Calculated properties

Within PBE0-D3(BJ)//ωB97X-D3(BJ), the gas-phase dissociative ionization e⁻ + RhMe(CO)3 → Rh(CO)3 + CH3⁺ + 2 e⁻ (remark: not checked against measurements) is found to have a thermochemical threshold energy at 0 K of 12.30 eV.
A Ga atom (bonded to 4 O; 3.05 Å from the defect) at an O vacancy (charge 0; the missing O was bonded to 2 In and 2 Zn; nearest metals Zn at 1.7 Å, In at 2.2 Å, In at 2.6 Å, Zn at 3.0 Å and Ga at 3.1 Å) in In-Ga-Zn oxide (amorphous, 1:1:2 metal atomic ratio) was studied in HSE06 on r2SCAN geometries (remark: such values missed their lab check; a learned potential made the glass), where its quadrupole coupling C_Q of ⁷¹Ga equals 12.2 MHz.
Within DD-PBE0 on HSE06 geometries, Mn_{Si} in beta-Si3N4 (charge 0, spin 3/2, about Cs symmetry, nucleus: Si with 4 N at 1.73 to 1.75 Å, 3.1 Å from the atom with the most spin, mean of 2 alike) (remark: the isotropic part lacks core polarization) is found to have an isotropic ²⁹Si hyperfine coupling a of -7.77 MHz and an axial ²⁹Si hyperfine coupling b (A∥ = a + 2b) of -0.93 MHz.
The band of the O-H stretch of weakly hydrogen-bonded OH bonded to Si (one mode per cell) at the reacting site before the step O-H* + SiH2I2 → O-SiH2I* + HI on α-cristobalite SiO2(101) surface with 4.9 single silanol groups per nm² (in-plane cell area of 1.6 nm²) was studied in r2SCAN+rVV10 (remark: such values missed their lab check in r2SCAN+rVV10), where its harmonic wavenumber equals 3697 cm-1 and its harmonic wavenumber with D in place of H equals 2693 cm-1.
Within HSE06 ΔSCF on r2SCAN+rVV10 geometries, an N atom (in N2, which has no bond to the surface; bonded to N; one of 2 alike) of reacted N2O (split into N2 (with no bond to the surface) and O (on Si)) on bare Si(100), with buckled dimers (p(2×2)) (coverage 0.85 per nm²) (remark: not checked against measurements; other products may be lower; less sure, as electrons probably drifted into a level that the hole pulls down; a charge-transfer final state, so the main line may lie higher) is found to have a core-level N 1s binding-energy shift (relative to N bonded to N in gaseous N2O) of -2.28 eV.
The band of the antisymmetric Al-F stretch of F bonded to two Al (mixed with the motion of the slab's own bonds; one mode per cell) on a-Al2O3 with an areal F density of 7.2 atoms nm⁻² (in-plane cell area of 1.1 nm²) was studied in rev-vdW-DF2 (remark: not checked against measurements; one small patch, and a learned potential made the glass; less sure, as it couples to atoms that were held), where its infrared intensity (per cell, field normal to the surface) equals 1.6 km/mol.
The reaction AcOH → OAc* + H* (by O-H scission; AcOH = acetic acid) on model native oxide of Mo: a-MoO3, 4.1 OH nm⁻² (surface cell area 1.46 nm², p = 10 Pa) was studied in transition-state theory on r2SCAN+rVV10 (remark: this method missed its lab check on sticking probabilities; a lower path may exist; one patch of a glass that a learned potential made; the product can fall back, so it assumes a further step that takes 1 s; with estimated vibrations), where its log10 of the net rate per site in s⁻¹, ignoring competing reactions (150 °C) equals -7.6, its log10 of the net rate per site in s⁻¹, ignoring competing reactions (250 °C) equals -8.7, its log10 of the net rate per site in s⁻¹, ignoring competing reactions (350 °C) equals -9.6 and its log10 of the net rate per site in s⁻¹, ignoring competing reactions (450 °C) equals -10.2.
one added water molecule (whole or as two hydroxyls) in amorphous Ga-Zn oxide (Ga:Zn = 2:1) (at a site beside a void where it rests at charge 0 as a whole molecule, with O bonded to Zn at 2.14 Å) was studied in HISS (remark: a learned potential made the glass; not checked against measurements, and a related check on crystals missed; one site in one model; includes a lasting rearrangement of the glass), where its energy as two hydroxyls less that as the whole molecule equals -0.13 eV.